KNaPd4O6 in R3m / SCAN (remark: doubtful: it includes the strain energy of another functional's geometry) / formation energy: -1.0 eV/atom
w-BN in P63mc, neutral N vacancy, 48-atom cell, N-rich / PBE / formation energy: 7.7 eV
LaPdRuSn2 in I-4m2, (100) surface, 8.9 Å film / PBE / mean distance to the nearest neighbour: 2.676 Å / distance between the film's outermost nuclei: 7.187 Å / shortest distance between two atoms: 2.551 Å
PbSn₄Te₅ (lead tin telluride) in I4/mmm, #139, (110) slab, slab thickness = 12.9 Å / HSE06 / electron affinity: 3.4 eV